Computed values

rutile (TiO2) / G0W0@r²SCAN, before the exciton / theoretical band gap by G0W0, before the exciton: 3.43 eV
SrTeO3 [P2_1/c] / HSE06 with spin-orbit coupling where it matters, at 300 K / density-of-states mass of the electrons in HSE06: 2.21 mₑ
orthorhombic SrSnO3 [Pnma], (001)-oriented surface / r²SCAN+rVV10 / surface energy: 1.61 J/m2
Al2SbP [P-4m2] / r²SCAN / energy of the cheapest swap of two unlike atoms: 3.40 eV
famatinite Cu3SbS4 [I-42m] / PBEsol / theoretical band gap: 0.00 eV; vs lab value: band gap = 0.74 eV (famatinite, 298 K)
Li3BaAg [P21/m] / r²SCAN+rVV10 / bulk modulus: 14 GPa
TbCl2F [C2/c] / rev-vdW-DF2 / density: 5.02 g/cm³ / energy above competing phases: 8 meV/atom
Ti2NbBi [P4/mmm] / r²SCAN / bulk modulus: 126 GPa